Q: What does r2SCAN with spin–orbit coupling give for holes in the valence band of Zn$_8$Se$_7$S [F$\bar{4}$3m]?
A: The maximum PF/τ at 300 K is 7.6 ×10¹⁰ W/(m K² s), the maximum PF/τ at 600 K is 25 ×10¹⁰ W/(m K² s) and the maximum PF/τ at 900 K is 45 ×10¹⁰ W/(m K² s).

Task: estimate the r2SCAN with spin–orbit coupling result for electrons in Mg2SeS [I-42d].
Answer: maximum PF/τ at 300 K 6.0 ×10¹⁰ W/(m K² s), maximum PF/τ at 600 K 21 ×10¹⁰ W/(m K² s) and maximum PF/τ at 900 K 40 ×10¹⁰ W/(m K² s)